* (CH₃)₂NNH₂ on Rh(111) at an initial Cp coverage of 1.9 nm⁻², slab cell with a surface area of 1.57 nm²: optB88-vdW//rev-vdW-DF2 (remark: the same calculation in rev-vdW-DF2 missed its lab check on clean surfaces) chemisorption or physisorption energy (negative if bound) -1.35 eV
* Hf(NEtMe)4 adsorbed on bare GaAs(110), coverage 0.55 per nm², intact: ωB97M-V//r2SCAN+rVV10 (remark: the same calculation in r2SCAN+rVV10 missed its lab check) E_slab+ads − E_slab − E_ads,free -1.94 eV
* adsorbed NO on an unsupported WS₂ monolayer, coverage 0.72 × 10¹⁴ cm⁻², molecular state: HSE06-D3//r2SCAN+rVV10 (remark: not checked against measurements) E_slab+ads − E_slab − E_ads,free -0.15 eV
* WO2F adsorbed on Si-terminated tetragonal WSi2(112) precovered with 4.8 O per nm², 1.24 nm² cell: RPBE//rev-vdW-DF2 (remark: the same calculation in rev-vdW-DF2 missed its lab check on clean surfaces; the surface itself rearranges) chemisorption or physisorption energy (negative if bound) -2.95 eV, change in adsorption energy relative to the clean surface (positive = weaker binding) 0.55 eV
* surface-bound CH₃F on aluminum-terminated Ni₂Al₃(10-11): r2SCAN+rVV10//rev-vdW-DF2 (remark: the same calculation in rev-vdW-DF2 missed its lab check) chemisorption or physisorption energy (negative if bound) -0.45 eV, ΔEf (vs. CH₄(g), HF(g), H₂(g)) 0.75 eV
* F(ads) on Ru(0001) predosed with O to 13.8 atoms per nm², slab cell with a surface area of 1.02 nm²: optB88-vdW//rev-vdW-DF2 (remark: the same calculation in rev-vdW-DF2 missed its lab check on clean surfaces) chemisorption or physisorption energy (negative if bound) -2.73 eV, change in adsorption energy relative to the clean surface (positive = weaker binding) 1.52 eV
* CH₃OH adsorbed on the (131) surface of C54-phase TiSi₂ with mixed Si/Ti termination (lattice parameters a < b < c): optB88-vdW//rev-vdW-DF2 (remark: the same calculation in rev-vdW-DF2 missed its lab check) chemisorption or physisorption energy (negative if bound) -1.36 eV, ΔEf (vs. CH₄(g), H₂O(g), H₂(g)) -0.21 eV
* H₂O adsorbed on the mixed nickel/silicon-terminated (111) face of NiSi already covered with 13.0 oxygen atoms per square nanometer, slab cell with a surface area of 1.16 nm²: RPBE//rev-vdW-DF2 (remark: the same calculation in rev-vdW-DF2 missed its lab check on clean surfaces; the surface itself rearranges; the layer rearranges into a lower form than its reference; the layer has a lower arrangement that the search missed; may include a further rebuilding of the surface) chemisorption or physisorption energy (negative if bound) -0.41 eV, change in adsorption energy relative to the clean surface (positive = weaker binding) -0.20 eV
* Ru(tmm)(CO)3 adsorbed on Al-terminated RuAl(100) precovered with 6.2 CH3 per nm², 1.61 nm² cell, tmm: trimethylenemethane: r2SCAN+rVV10//rev-vdW-DF2 (remark: the same calculation in rev-vdW-DF2 missed its lab check on clean surfaces) chemisorption or physisorption energy (negative if bound) -0.82 eV, change in adsorption energy relative to the clean surface (positive = weaker binding) 0.71 eV
* SiH₄ adsorbed on Si-terminated PtSi(011) (axes b < a < c) precovered with 17.7 Pt per nm², slab cell with a surface area of 1.58 nm²: optB88-vdW//rev-vdW-DF2 (remark: the same calculation in rev-vdW-DF2 missed its lab check on clean surfaces; an adsorbed state may be short-lived; it may split as it lands) chemisorption or physisorption energy (negative if bound) -0.32 eV, change in adsorption energy relative to the clean surface (positive = weaker binding) -0.04 eV
* CF2 adsorbed on bare monoclinic ZrO2(001), coverage 0.93 per nm², intact: r2SCAN+rVV10 (remark: not checked against measurements; the surface is metastable, as it has a lower form; at best metastable, as a reacted form is lower in r2SCAN+rVV10; a bond of the surface opens) E_slab+ads − E_slab − E_ads,free -1.05 eV
* MgCp2 adsorbed on Si(111), with one Cl on each top Si atom, coverage 0.87 per nm², intact: RPBE-D3//r2SCAN+rVV10 (remark: not checked against measurements) E_slab+ads − E_slab − E_ads,free -0.39 eV
* SiH₃Br on (110)-oriented tetragonal MoSi₂ with a mixed Mo/Si terminating layer: RPBE//rev-vdW-DF2 (remark: the same calculation in rev-vdW-DF2 missed its lab check) chemisorption or physisorption energy (negative if bound) -0.87 eV, ΔEf (vs. SiH₄(g), HBr(g), H₂(g)) -1.55 eV
* Co(CH2CHCH2)(CO)3 adsorbed on Si-terminated CoSi2(111) precovered with 6.1 CH2CHCH2 per nm², 1.49 nm² cell: optB88-vdW//rev-vdW-DF2 (remark: the same calculation in rev-vdW-DF2 missed its lab check on clean surfaces; the surface itself rearranges) chemisorption or physisorption energy (negative if bound) -0.66 eV, change in adsorption energy relative to the clean surface (positive = weaker binding) 0.03 eV
* iPrOH adsorbed on GaN(0001), with OH on three in four of the top Ga atoms and H2O on the rest, coverage 0.95 × 10¹⁴ cm⁻², molecular state: RPBE-D3//r2SCAN+rVV10 (remark: not checked against measurements; the slab has an unscreened polarization field; the surface is metastable, as it has a lower form) E_slab+ads − E_slab − E_ads,free -0.71 eV
* ClF3 adsorbed on β-Si3N4(0001) with 6.0 OH and 6.0 NH per nm², coverage 0.67 per nm², intact: HSE06-D3//r2SCAN+rVV10 (remark: not checked against measurements; the surface is metastable, as it has a lower form; at best metastable, as a reacted form is lower in r2SCAN+rVV10) E_slab+ads − E_slab − E_ads,free -0.43 eV